crystal & space group & case & method & remark & result & experimental value \\
\hline
Mg$_{4}$Pd$_{5}$Cu & P4/mmm, tetragonal & Au$_\text{Pd}$ (next to 4 Cu, 4 Mg and 6 Pd), 1 in 20 & r2SCAN+D3(BJ)-ATM & - & substitutional energy 0.22 eV & - \\
Sc$_{5}$MnCu$_{4}$ & P4/mmm, tetragonal & - & LDA & - & magnetic moment 0.12 μB per atom & - \\
pseudobrookite-type Sc$_{2}$TiO$_{5}$(010) surface & - & 10.2 Å film & PBEsol & - & ionisation energy 6.85 eV & - \\
ordered Hg$_{0.5}$Zn$_{0.5}$S & R3m, rhombohedral & neutral Va$_\text{S}$ (next to 1 Hg and 3 Zn), 28-atom cell, from the pure elements & r2SCAN & doubtful: two programs disagree under PBEsol & defect formation enthalpy ΔH$_{f}$ 2.05 eV & - \\
ZrS2 & R-3m & sheet, 1 layer & r2SCAN+D3(BJ) & - & cleavage energy 0.32 J/m^2 & - \\
KTlCl$_{2}$(11-20) surface & R3m, rhombohedral & 8.7 Å film & mBEEF & doubtful: it includes the strain energy of another functional's geometry & surface energy per unit area 0.21 J/m^2 & - \\
ordered InP$_{0.25}$As$_{0.75}$ & R-3m, rhombohedral & neutral Va$_\text{P}$, 32-atom cell, from the pure elements & PET-OMat-S (machine-learned potential) & - & defect formation enthalpy ΔH$_{f}$ 0.15 eV & - \\
Fe13Co3 & P4/mmm & - & r2SCAN & - & C$_{13}$ 153.3 GPa; C$_{33}$ 274.5 GPa; C$_{44}$ 123.9 GPa; largest on-site spin moment 2.849 μB; Poisson's ratio (Hill) 0.293; longitudinal wave velocity of the polycrystalline aggregate 6.269 km s⁻¹ & - \\
NbSnPtS6 & P3m1 & - & r2SCAN+rVV10 & - & DOS near E$_{F}$ (about ±0.4 eV) 0.218 states/eV per atom & - \\
ScAuOSe & P21 & neutral Se-on-Au antisite (2-fold site), 32-atom cell & MS-B86bl & doubtful & M$_{tot}$ per cell 0.331 μB; largest on-site spin moment 0.065 μB & - \\
Ti$_{4}$Ni$_{2}$Al$_{5}$ & P2/m, monoclinic & - & HSEsol & - & DOS near E$_{F}$ (about ±0.4 eV) 0.422 states/eV per atom & - \\
triclinic CuWO4 & P-1 & (110) surface, 6.9 Å film & HISS & not the ground state & magnetic moment 0.17 μB per atom & - \\
BaAg$_{2}$Al(10-10) surface & R-3m, rhombohedral & 7.9 Å film & HSE06 & - & DOS near E$_{F}$ (about ±0.2 eV) 0.494 states/eV per atom & - \\
In$_{2}$MnZr$_{2}$S$_{6}$ & C2/m, monoclinic & - & MS1 & not the ground state & largest on-site spin moment 4.393 μB & - \\
Pt$_{6}$AgSn & P4/mmm, tetragonal & - & LDA & - & DOS near E$_{F}$ (about ±0.4 eV) 0.866 states/eV per atom & - \\
TeO$_{2}$ & P2$_{1}$2$_{1}$2$_{1}$, orthorhombic & Ni$_\text{Te}$, 25% Ni & evGW@r2SCAN & - & calculated widest gap in the density of states around E$_{F}$ 2.522 eV; calculated energy separation between the highest filled and lowest empty states 2.522 eV & undoped TeO2 (P41212): optical gap = 3.5 eV \\